Simulation summary

At the PBEsol on rescaled r2SCAN geometries level, a substrate-free layer, 2.34 nm thick, parallel to the (001) plane of TaAs (I4₁md, No. 109) (16-atomic-layer slab, asymmetrically terminated, topmost layer Ta) (remark: a lower magnetic state may have been missed; the relaxation wasn't fully converged) shows a largest atomic magnetic moment of 0.50 μB, a lowest atomic magnetic moment (negative if opposed to the largest) of 0.00 μB and a net sum of the atomic magnetic moments (per 16-atom cell) of 0.52 μB.
At the r2SCAN level, an O atom (bonded to 3 In and 1 Zn; to 2 In and 2 Zn without the defect; 2.77 Å from the defect) at interstitial H (charge -1; as H on metal; nearest metals Zn at 1.6 Å, Zn at 1.8 Å, Zn at 3.0 Å, Zn at 3.6 Å and Ga at 3.7 Å) in amorphous InGaZnO_x (In/Ga/Zn molar ratio 3/1/2) (remark: not checked against measurements; a learned potential made the glass; usually not the lowest form at this charge; includes a lasting rearrangement of the glass; without the cell's charged background, about 0.2 eV higher per unit of positive charge; with the core hole its sign may differ) shows an initial-state O 1s binding-energy shift (relative to its element's mean in the defect-free film) of -0.40 eV and an initial-state O 1s binding-energy shift (relative to the same atom without the defect) of -0.13 eV.